We ran r2SCAN on a Ta_Hf center (site 1 of 2) in Hf₂TiNbSi₈ [Pm, No. 6] (1 in 4) and found that its substitution energy is 0.9 eV.

We ran MS2 on a Mn_Fe center in Be₄FeSi [F4̄3m, No. 216] (1 in 8) (remark: doubtful: it includes the strain energy of another functional's geometry) and found that its substitution energy is 0.6 eV.